rev-vdW-DF2//r²SCAN+rVV10 run on CoF2(110), reaction Co* + 2 F* + 2 Sn(acac)2(g) → Co vacancy + Co(acac)2(g) + 2 SnF(acac)(g) at a top Co atom (originally bonded to 5 F), in-plane supercell area: 1.25 nm2 (remark: r2SCAN+rVV10 missed its lab check on which materials etch; another spin state is close in energy; its electronic state is in doubt) finished: overall reaction energy per atom removed = 1.42 eV
ωB97M-V//r²SCAN+rVV10 run on (01-12) surface of α-AlF3 at its hexacoordinate site, reaction Al* + 3 F* + 3 Hacac(g) → Al vacancy + Al(acac)3(g) + 3 HF(g) at a top Al atom (originally bonded to 6 F), in-plane supercell area: 1.92 nm2 (remark: r2SCAN+rVV10 missed its lab check on which materials etch) finished: overall reaction energy per atom removed = 4.18 eV
r²SCAN+rVV10 run on bulk solid phase of ZnF2 (P42/mnm), etch reaction ZnF2(s) + 2 NMe3(g) → ZnF2(NMe3)2(g) finished: overall reaction energy per atom removed = 0.63 eV
RPBE//r²SCAN+rVV10 run on ScF3(100) surface at a six-coordinate site, reaction Sc* + 3 F* + HBr(g) → Sc vacancy + ScF2Br(g) + HF(g) at a top Sc atom (originally bonded to 6 F), in-plane supercell area: 1.62 nm2 (remark: r2SCAN+rVV10 missed its lab check on which materials etch; includes a rearrangement of the surface; the vacancy's form may be peculiar to r2SCAN+rVV10) finished: overall reaction energy per atom removed = 4.30 eV
HSE06-D3(BJ)//r²SCAN+rVV10 run on NiF2(110), reaction Ni* + 2 F* + 2 Ga(NMe2)3(g) → Ni vacancy + Ni(NMe2)2(g) + 2 GaF(NMe2)2(g) at a top Ni atom (originally bonded to 5 F), 1.20 nm² cell (remark: r2SCAN+rVV10 missed its lab check on which materials etch; its electronic state is in doubt) finished: overall reaction energy per atom removed = 4.62 eV
HSE06-D3(BJ)//r²SCAN+rVV10 run on fluorinated (110) surface of rutile SnO2 bearing 9.3 F atoms per nm², reaction Sn* + 4 F* + Hdmae(g) → Sn vacancy + SnF3(dmae)(g) + HF(g) (dmae = 2-dimethylaminoethoxide) at a top Sn atom (originally bonded to 5 O and 1 F), in-plane supercell area: 1.29 nm2 (remark: r2SCAN+rVV10 missed its lab check on which materials etch; sensitive to the slab's thickness) finished: overall reaction energy per atom removed = 4.94 eV
ωB97M-V//r²SCAN+rVV10 run on fluorine-terminated m-ZrO2(-111) with a F surface density of 18.0 nm⁻², reaction Zr* + 4 F* + 3 CH3OH(g) → Zr vacancy + ZrF(OCH3)3(g) + 3 HF(g) at a top Zr atom (originally bonded to 6 F; already out on the surface, 6.4 Å from its lattice site), reconstructed surface, 1.33 nm² cell (remark: r2SCAN+rVV10 missed its lab check on which materials etch; the surface has many rebuilt forms, and lower ones may exist; the surface is metastable, as it has a lower form) finished: overall reaction energy per atom removed = 3.82 eV
HSE06-D3(BJ)//r²SCAN+rVV10 run on CdF2(111), reaction Cd* + 2 F* + 2 Si(CH3)3(OCH3)(g) → Cd vacancy + Cd(OCH3)2(g) + 2 SiF(CH3)3(g) at a top Cd atom (originally bonded to 7 F), in-plane supercell area: 1.50 nm2 (remark: r2SCAN+rVV10 missed its lab check on which materials etch) finished: overall reaction energy per atom removed = 4.01 eV
RPBE//r²SCAN+rVV10 run on bulk CoO (Fm-3m), etch reaction CoO(s) + 2 HCl(g) + NH3(g) → CoCl2(NH3)(g) + H2O(g) (remark: only r2SCAN+rVV10 has a lab check's verdict) finished: overall reaction energy per atom removed = -1.38 eV
RPBE//r²SCAN+rVV10 run on β-ZrF4(100) decorated with a single ZrF4 unit, reaction Zr* + 4 F* + 2 CF3COOH(g) → ZrF2(CF3COO)2(g) + 2 HF(g) at the added Zr atom (originally bonded to 6 F), in-plane supercell area: 1.54 nm2 (remark: r2SCAN+rVV10 missed its lab check on which materials etch) finished: overall reaction energy per atom removed = 0.71 eV
HSE06-D3(BJ)//r²SCAN+rVV10 run on bulk solid phase of InF3 (R-3c), etch reaction InF3(s) + iPrOH(g) → InF2(OiPr)(g) + HF(g) (remark: only r2SCAN+rVV10 has a lab check's verdict) finished: overall reaction energy per atom removed = 3.48 eV
ωB97M-V//r²SCAN+rVV10 run on non-crystalline HfOF2, reaction Hf* + 4 F* + CO(g) → Hf vacancy + HfF4(CO)(g) at a top Hf atom (originally bonded to 6 F), in-plane supercell area: 1.39 nm2 (remark: not checked against measurements; one site of one small amorphous model) finished: overall reaction energy per atom removed = 2.75 eV
RPBE//r²SCAN+rVV10 run on bulk solid phase of GaF3 (R-3c), etch reaction GaF3(s) + PEt3(g) → GaF3(PEt3)(g) (remark: only r2SCAN+rVV10 has a lab check's verdict) finished: overall reaction energy per atom removed = -0.31 eV
HSE06-D3(BJ)//r²SCAN+rVV10 run on β-PbF2(111), reaction Pb* + 2 F* + 2 Ga(NMe2)3(g) → Pb vacancy + Pb(NMe2)2(g) + 2 GaF(NMe2)2(g) at a top Pb atom (originally bonded to 7 F), 1.35 nm² cell (remark: r2SCAN+rVV10 missed its lab check on which materials etch; may include a rearrangement of the surface; the vacancy's form may be peculiar to r2SCAN+rVV10) finished: overall reaction energy per atom removed = 3.47 eV
ωB97M-V//r²SCAN+rVV10 run on MnCl2(10-14), reaction Mn* + 2 Cl* + THF(g) → Mn vacancy + MnCl2(THF)(g) at a top Mn atom (originally bonded to 5 Cl), in-plane supercell area: 1.58 nm2 (remark: not checked against measurements) finished: overall reaction energy per atom removed = 2.00 eV
r²SCAN+rVV10 run on bulk solid phase of LaCl3 (P63/m), etch reaction LaCl3(s) + 2 NH3(g) → LaCl(NH2)2(g) + 2 HCl(g) finished: overall reaction energy per atom removed = 6.42 eV
HSE06-D3(BJ)//r²SCAN+rVV10 run on AgCl(100), reaction Ag* + Cl* + HBr(g) → Ag vacancy + AgBr(g) + HCl(g) at a top Ag atom (originally bonded to 4 Cl), 1.81 nm² cell (remark: r2SCAN+rVV10 missed its lab check on which materials etch; the whole slab distorted, so it may not be the real surface) finished: overall reaction energy per atom removed = 2.57 eV
rev-vdW-DF2//r²SCAN+rVV10 run on bare (111) facet of bixbyite-structured Sc2O3, reaction Sc* + 3 CH3OH(g) → Sc vacancy holding 3 H + Sc(OCH3)3(g) at a top Sc atom (originally bonded to 5 O), in-plane supercell area: 1.67 nm2 (remark: r2SCAN+rVV10 missed its lab check on which materials etch) finished: overall reaction energy per atom removed = 1.25 eV
HSE06-D3(BJ)//r²SCAN+rVV10 run on bulk solid phase of SnF4 (I4/mmm), etch reaction SnF4(s) + 2 NH3(g) → SnF2(NH2)2(g) + 2 HF(g) (remark: only r2SCAN+rVV10 has a lab check's verdict) finished: overall reaction energy per atom removed = 2.35 eV
HSE06-D3(BJ)//r²SCAN+rVV10 run on bulk CaF2 (Fm-3m), etch reaction CaF2(s) + 2 HBr(g) → CaBr2(g) + 2 HF(g) (remark: only r2SCAN+rVV10 has a lab check's verdict) finished: overall reaction energy per atom removed = 3.74 eV
RPBE//r²SCAN+rVV10 run on bulk solid phase of CuCl (F-43m), etch reaction CuCl(s) + Hdmae(g) → Cu(dmae)(g) + HCl(g) (dmae = 2-dimethylaminoethoxide) (remark: only r2SCAN+rVV10 has a lab check's verdict) finished: overall reaction energy per atom removed = 2.37 eV
ωB97M-V//r²SCAN+rVV10 run on BaF2(111), reaction Ba* + 2 F* + 2 HCOOH(g) → Ba vacancy + Ba(HCOO)2(g) + 2 HF(g) at a top Ba atom (originally bonded to 7 F), in-plane supercell area: 1.48 nm2 (remark: r2SCAN+rVV10 missed its lab check on which materials etch) finished: overall reaction energy per atom removed = 5.67 eV
rev-vdW-DF2//r²SCAN+rVV10 run on bulk solid phase of Y2O3 (Ia-3), etch reaction 1/2 Y2O3(s) + 3 Htfac(g) → Y(tfac)3(g) + 1.5 H2O(g) (tfac = trifluoroacetylacetonate) (remark: only r2SCAN+rVV10 has a lab check's verdict) finished: overall reaction energy per atom removed = -0.38 eV
HSE06-D3(BJ)//r²SCAN+rVV10 run on MgF2(110), reaction Mg* + 2 F* + 2 Hacnac(g) → Mg vacancy + Mg(acnac)2(g) + 2 HF(g) (acnac = 4-iminopent-2-en-2-olate) at a top Mg atom (originally bonded to 5 F), in-plane supercell area: 1.58 nm2 (remark: r2SCAN+rVV10 missed its lab check on which materials etch) finished: overall reaction energy per atom removed = 4.94 eV